Formula, System, Method, Remark, "Energy change of the surface reaction, each species adsorbed on its own [eV]"
CH3OH* → CH3* + OH* elementary step on iridium (111) with 1.9 acac ligands per square nanometre, "1.61 nm² cell, acac: acetylacetonate", r2SCAN+rVV10//rev-vdW-DF2, not checked against measurements, -0.13